First-principles data

- Hf2Ta2C2AsP (space group R3m): HSE06, intrinsic part, bands filled at 300 K spin Hall conductivity in HSE06 -109 ħ/e S/cm, spin Hall conductivity in HSE06 with the spin along its own flow 111 ħ/e S/cm
- LaIr2Sn2 (space group P4/nmm): HSE06, intrinsic part, bands filled at 300 K spin Hall conductivity in HSE06 226 ħ/e S/cm, spin Hall conductivity in HSE06 with the spin along its own flow 103 ħ/e S/cm